| crystal | case | method | remark | upper-bound log10 k(p→∞) at 200 °C, with k in s⁻¹ | upper-bound log10 k(p→∞) at 300 °C, with k in s⁻¹ | upper-bound log10 k(p→∞) at 400 °C, with k in s⁻¹ |
|---|---|---|---|---|---|---|
| the gas-phase reaction AlMeCl2(NH2Me) → AlMeCl2 + MeNH2 | - | a collision-limit estimate on CCSD(T)//PBE0-D3(BJ) | not checked against measurements | 1.7 | 4.5 | 6.5 |
| gas-phase reaction Re(CF3)(CO)5 → Re(CO)5 + CF3 | - | a collision-limit estimate on ωB97M(2)//PBE0-D3(BJ) | not checked against measurements | -14.4 | -8.6 | -4.6 |
| the gas-phase reaction ZrMe(NMe2)3 → ZrMe(NMe2)2 + NMe2 | - | a collision-limit estimate on r2SCAN-D4//PBE0-D3(BJ) | not checked against measurements | -18.4 | -11.6 | -6.9 |
| gas-phase reaction Ge(OiPr)2 → Ge(OiPr) + OiPr | - | a collision-limit estimate on PBE0-D3(BJ) | not checked against measurements | -21.7 | -14.5 | -9.4 |
| the gas-phase reaction AlCl2(OCH2CF3) → AlCl2 + OCH2CF3 | - | a collision-limit estimate on ωB97M-V//PBE0-D3(BJ) | not checked against measurements | -34.5 | -25.0 | -18.3 |
| gas-phase reaction HfPhCl3 → HfCl3 + Ph | - | a collision-limit estimate on CCSD(T)//PBE0-D3(BJ) | not checked against measurements | -21.8 | -14.8 | -9.8 |
| gas-phase reaction Ru(acnac)2 → Ru(acnac) + acnac | acnac: 4-methylamino-3-penten-2-onato | a collision-limit estimate on ωB97M-V//PBE0-D3(BJ) | not checked against measurements | -25.8 | -17.5 | -11.7 |
| gas-phase reaction GeH2(PMe3) → GeH2 + PMe3 | - | a collision-limit estimate on ωB97M(2)//PBE0-D3(BJ) | not checked against measurements | 1.4 | 4.1 | 6.0 |
| gas-phase reaction In(iPrCp) → In + iPrCp | - | a collision-limit estimate on CCSD(T)//PBE0-D3(BJ) | not checked against measurements; spin-orbit coupling is treated only roughly | -16.9 | -11.0 | -6.9 |
| gas-phase reaction Hf(NMe2) → Hf + NMe2 | - | a collision-limit estimate on ωB97M-V//PBE0-D3(BJ) | not checked against measurements; spin-orbit coupling is treated only roughly | -20.4 | -14.0 | -9.4 |
| the gas-phase reaction AlH3(PH3) → AlH3 + PH3 | - | a collision-limit estimate on PBE0-D3(BJ) | not checked against measurements | 8.8 | 10.1 | 10.9 |
| the gas-phase reaction AlMe(OMe)2 → AlMe(OMe) + OMe | - | a collision-limit estimate on CCSD(T)//PBE0-D3(BJ) | not checked against measurements | -35.0 | -25.6 | -19.1 |
| gas-phase reaction Pt(C5Me5)2 → Pt(C5Me5) + C5Me5 | - | a collision-limit estimate on ωB97M-V//PBE0-D3(BJ) | not checked against measurements | -15.2 | -8.8 | -4.2 |
| gas-phase reaction GaCp3 → GaCp2 + Cp | - | a collision-limit estimate on ωB97M(2)//PBE0-D3(BJ) | not checked against measurements; a species has a lower, rearranged form | -7.6 | -2.6 | 0.9 |
| the gas-phase reaction GaF3(AsH3) → GaF3 + AsH3 | - | a collision-limit estimate on CCSD(T)//PBE0-D3(BJ) | not checked against measurements | 9.2 | 10.5 | 11.4 |
| the gas-phase reaction HfCl(NH2)3 → Hf(NH2)3 + Cl | - | a collision-limit estimate on PBE0-D3(BJ) | not checked against measurements | -40.8 | -30.8 | -23.8 |
| gas-phase reaction AlCl(NH2)2 → AlCl(NH2) + NH2 | - | a collision-limit estimate on ωB97M(2)//PBE0-D3(BJ) | not checked against measurements | -31.1 | -22.5 | -16.5 |
| gas-phase reaction W(OtBu)5 → W(OtBu)4 + OtBu | - | a collision-limit estimate on ωB97M(2)//PBE0-D3(BJ) | not checked against measurements | -10.3 | -4.8 | -1.0 |
| gas-phase reaction FeCpEt(CO)2 → FeEt(CO)2 + Cp | - | a collision-limit estimate on r2SCAN-D4//PBE0-D3(BJ) | not checked against measurements | -13.8 | -7.8 | -3.6 |
| gas-phase reaction Rh(EtCp)(chd) → Rh(EtCp) + chd | chd: 1,3-cyclohexadiene | a collision-limit estimate on PBE0-D3(BJ) | not checked against measurements | -15.3 | -8.9 | -4.4 |
| gas-phase reaction YCl2(NHMe) → YCl2 + NHMe | - | a collision-limit estimate on ωB97M(2)//PBE0-D3(BJ) | not checked against measurements | -24.1 | -16.6 | -11.4 |
| gas-phase reaction GaH2(SMe) → GaH2 + SMe | - | a collision-limit estimate on PBE0-D3(BJ) | not checked against measurements | -19.7 | -13.2 | -8.6 |
| gas-phase reaction YCp2(OiPr) → YCp2 + OiPr | - | a collision-limit estimate on CCSD(T)//PBE0-D3(BJ) | not checked against measurements; the program warned about an electronic state | -35.5 | -25.9 | -19.2 |
| the gas-phase reaction SiF3(OSiMe3) → SiF3 + OSiMe3 | - | a collision-limit estimate on ωB97M(2)//PBE0-D3(BJ) | not checked against measurements | -48.1 | -36.3 | -28.0 |